DFT results

| Crystal | Space group | Case | Functional | Remark | Result |
|---|---|---|---|---|---|
| gas-phase reaction Ga(iPr)3 + HF → Ga(iPr)2F + C3H8 | - | - | PBE0-D3(BJ) | not checked against measurements; the barrier from the reactants' complex may be much higher | single-step enthalpy of the transition state relative to separated reactants at 298 K 3.8 kJ mol⁻¹; S(TS) − ΣS(separated reactants) at 298 K and 1 bar, one step -140 J/(mol K) |
| amorphous SiO2 with 4.1×10¹⁴ OH/cm² | - | reaction C4H11O3Si* + H* → Si(nBu)(OH)3 at a full inhibitor layer of butyltrihydroxysilane (bound by Si(nBu)(OH)3 + H* → SiC4H11O2* + H2O; 2.8 per nm²), lateral cell area: 1.45 nm² | rev-vdW-DF2//r²SCAN+rVV10 | r2SCAN+rVV10 missed its lab check on layers' densities and losses; a higher saddle may lie on the way; one patch of a glass that a learned potential made; the saddle covers only part of the step; the slab has a lower form | activation energy 1.64 eV |
| hydroxylated α-Al2O3(0001), with 15.3 bridging OH per nm² | - | band of the O-H stretch of OH bonded to two Al (the lower in wavenumber of 2 such; 3 modes per cell) at the reacting site before the step O-H* + MoF6 → O-MoF5* + HF, 1.4 nm² cell | r²SCAN+rVV10 | such values missed their lab check in r2SCAN+rVV10 | harmonic band position averaged over modes with intensities as weights 3806 cm-1; ν_anh (Morse estimate) 3619 cm-1; ν̃_harm with H replaced by ²H 2769 cm-1 |
| the reaction SiH3Br* → SiH2Br* + H* on Si-terminated C54-TiSi2(111) | - | - | r²SCAN+rVV10//rev-vdW-DF2 | the same calculation in rev-vdW-DF2 missed its lab check; the saddle is mainly another motion than the bond's breaking | ETS − E(gas-phase reactant) -0.27 eV |
| rhodium aluminide | Pm-3m | freestanding 0.74-nm-thick (100)-oriented thin film, 5 atomic planes, both outermost planes Al, [011] transport at 300 K | r2SCAN | not checked against measurements; magnetic here, unlike the bulk, perhaps spuriously; functionals differ widely on its moments | width-normalized ballistic conductance at ΔEF = -0.2 eV 5.42 G₀/nm; width-normalized ballistic conductance at ΔEF = -0.1 eV 5.95 G₀/nm; width-normalized ballistic conductance at ΔEF = +0.1 eV 6.28 G₀/nm; width-normalized ballistic conductance at ΔEF = +0.2 eV 6.88 G₀/nm |
| ruthenium aluminide | Pm-3m | interstitial nitrogen (N_i), most stable position, N coordination: 2 Al + 4 Ru | r2SCAN | rough, from a coarse k-mesh | V_rel 7.2 Å3 |
| molecular O2 at an interstitial site in a-In-Zn-O (In:Zn atomic ratio 1:2) | - | at a site beside a void where it rests at charge -1 as a superoxide ion, with O bonded to Zn at 2.08 Å, Zn at 2.15 Å, Zn at 2.49 Å, and O bonded to In at 2.22 Å, In at 2.47 Å, Fermi level at the conduction band minimum, against O2 gas | DD-PBE0 | a learned potential made the glass; not checked against measurements, and a related check on crystals missed; without dispersion; one site in one model; includes a lasting rearrangement of the glass | formation energy in charge state -1 0.56 eV |
| a free-standing (111) film of 8 cation layers cut from cubic P-43m ZrO2 | - | bare, held to its symmetry | PBEsol on r²SCAN+rVV10 geometries | not checked against measurements | bulk energy of the parent phase with respect to monoclinic P21/c bulk 100.1 meV per cation |
| process e⁻ + YCl3(NH3) → YCl3⁻ + NH3 (DEA, gas phase) | - | - | PBE0-D3(BJ)//ωB97X-D3(BJ) | not checked against measurements | 0 K thermochemical limit for the reaction -0.08 eV |
| Ga dangling bond (backed by three N) with added F near the interface of SiO2 on the polar faces of Al0.25Ga0.75N | - | in Al0.25Ga0.75N, 0.5 Å from the metal-polar Al0.25Ga0.75N(0001)/SiO2 interface (no. 1) | HSE06 | one site in one model; shallow levels aren't counted; a lower structure may be missing; the passivant doesn't stay bonded at the defect; the defect moves or rebonds away from this site | charge state stable throughout the band gap of Al0.25Ga0.75N 0.00 e |
| monoclinic HfO2 | P21/c | Si on Hf's site next to interstitial O, charge -1, spin 1/2, about C1 symmetry, nucleus: Hf with 8 O at 2.06 to 2.37 Å, 2.16 Å from the atom with the most spin | PBEsol on HSE06 geometries | this charge is never the stable one | local spin population from Voronoi analysis -0.007 electrons |
| low-density amorphous InGaZnO4 (5.53 g/cm³) | - | In atom (with a share of the trapped electrons; neighbours O at 2.07 and 2.21 Å; nearest metal Ga at 2.78 Å; 3.59 Å from the defect) at interstitial H (charge -1; as a hydroxyl; nearest metals In at 2.6 Å, Ga at 2.6 Å, Ga at 3.1 Å, In at 3.3 Å and Ga at 3.4 Å) | r²SCAN ΔSCF | not checked against measurements; a learned potential made the glass; metals trap two of the electrons, and in HSE06 such forms are almost never as stable as charge +1; without the cell's charged background, about 0.2 eV higher per unit of positive charge | In 3d binding energy relative to the average for indium in the defect-free film 0.01 eV |
| LaF3 (bulk) | P-3c1 | etch reaction LaF3(s) + HBr(g) → LaF2Br(g) + HF(g) | rev-vdW-DF2//r²SCAN+rVV10 | only r2SCAN+rVV10 has a lab check's verdict | energy of the overall reaction per atom removed 3.94 eV |
| the gas-phase reaction Cu(iPr-amd) → Cu + iPr-amd | - | iPr-amd: N,N'-diisopropylacetamidinato | a collision-limit estimate on PBE0-D3(BJ) | not checked against measurements | upper limit of log10 k∞ (k∞ in s⁻¹) at 200 °C -10.5; upper limit of log10 k∞ (k∞ in s⁻¹) at 300 °C -5.7; upper limit of log10 k∞ (k∞ in s⁻¹) at 400 °C -2.4 |
| Mo(CH2CHCH2)* + O* → Mo* + CH2CH(CH2)O* on Mo(111) | - | - | harmonic transition-state theory on r²SCAN+rVV10//rev-vdW-DF2 | the same calculation in rev-vdW-DF2 missed its lab check on barriers; the saddle has no imaginary mode on a rigid slab; the saddle is only one stage's, and another may be higher; DFT didn't follow the whole path | log10 k_fwd (s⁻¹ per site, unit coverages) at 200 °C -11.6; log10 k_fwd (s⁻¹ per site, unit coverages) at 300 °C -7.5; log10 k_fwd (s⁻¹ per site, unit coverages) at 400 °C -4.6; log10 of the reverse rate coefficient in s⁻¹ per surface site at 300 °C, for unit coverages of the reacting species 7.3 |
| C at the coincidence interface of Rh(111) with Ti-terminated TiN(111) | - | one solute atom per 1.00 nm², matched at 16:13 surface cells, rotated by 13.9°, TiN strained by -0.4% and -0.4% | r2SCAN | this method missed its lab check; an idealized interface, with no sites tried inside the TiN; the conductor would break within itself first | Rice-Wang change in work of separation per solute atom, solute on the TiN fracture surface (negative if embrittling) -0.20 eV; change in interfacial work of separation ΔW_sep per area, solute on the TiN side after fracture -0.03 J m-2 |
| bare TiN(100) | - | reaction Mo(PhEt)2 → C16H19Mo* + H* (by C-H scission, on the surface's metal atoms; Mo(PhEt)2 = bis(ethylbenzene)molybdenum) at a full inhibitor layer of pyridine (bound by pyridine → C5H4N* + ½ H2; 4.5 per nm²), 1.78 nm² cell, gas at 10 Pa | transition-state theory on rev-vdW-DF2//r²SCAN+rVV10 | not checked against measurements; its electronic state is in doubt; other bonds change too; the inhibitors move aside, over an unknown barrier; with estimated vibrations | Arrhenius activation energy of the reaction from the adsorbed state at 250 °C 2.49 eV; log10[k(250 °C)/s⁻¹] for the adsorbed precursor state reacting -11.2; log10 of the reverse rate constant in s⁻¹ at 250 °C -3.1 |
| gaseous Rh(tfac)3 | - | tfac: trifluoroacetylacetonato | PBE0-D3(BJ) | - | permanent dipole moment 3.83 D; HOMO energy level -7.04 eV; calculated ΔE_HOMO-LUMO 4.97 eV; zero-point energy (ZPE) 718.9 kJ mol⁻¹; absolute entropy at 298 K (standard state) 818 J/(mol K); harmonic vibrational frequency of the most intense IR band 1670 cm-1 |
| gaseous RuClBr | - | name: bromochlororuthenium | ωB97M-V//ωB97X-D3(BJ) | not checked against measurements | vertical IE 10.08 eV; adiabatic ionisation potential (AIP) 9.59 eV; VEA 2.73 eV; adiabatic EA 2.82 eV; anion VDE 2.87 eV |
| h-BN | - | Zn replacing B | r²SCAN+rVV10 with HSE06 band edges + a polaron self-interaction correction | such peaks were too low in GaN; this method missed its lab check on levels | free-to-bound emission peak (radiative electron capture, initial q = 0) 2.48 eV |
| second transition state in the aqueous cleavage of the P-O bond of [PH(O)2-OCH2CH3]⁻ by OH⁻ | - | 3 further explicit waters, etchant at 1 mol/L, associative path; at this point: P-O breaks and H transfer | ωB97M-V/SMD//B3LYP-D4 | continuum solvation is poor at so high a charge | P(central)–O(leaving) Wiberg index 0.30; intrinsic atomic orbital partial charge on the central phosphorus atom 1.90 e; leaving O atom charge (IAO) -0.77 e |
| vacancy-compensated Gd-doped Pca2₁ Hf0.5Zr0.5O2, Gd on 6.25% of cation sites and vacancies on 1.56% of O sites | - | (111) film, 0% biaxial strain, Hf15Zr15Gd2O63 SQS cell, single domain, axis 1 = long axis, axis 3 ∥ P (fluorite reference) | r²SCAN+rVV10 | not checked against measurements | piezoelectric stress constant e33 -1.45 C/m2; piezoelectric stress constant e31 -1.34 C/m2; piezoelectric stress constant e32 -1.61 C/m2; piezoelectric stress constant e15 -0.19 C/m2; piezoelectric stress constant e24 0.66 C/m2 |
| gas-phase ligand-exchange intermediate (reactants WO2Cl2 + AlH3, products WH(O)2Cl + AlH2Cl) | - | singlet, both breaking and forming bonds present | ωB97X-D3(BJ) | - | entropy difference ΔS vs. free reactants (298 K, 1 bar) -143.8 J/(mol K); d(W–Al) of the additional bond between the reactants 3.07 angstrom; W-Al MBO (additional reactant–reactant bond) 0.20; Σq_Hirshfeld (atoms of reactant 1) -0.04 e |
| gaseous MoCp(NO) | - | name: (cyclopentadienyl)(nitrosyl)molybdenum | B2GP-PLYP-D3(BJ)//ωB97X-D3(BJ) | not checked against measurements; spin-contaminated | anion VDE 1.70 eV |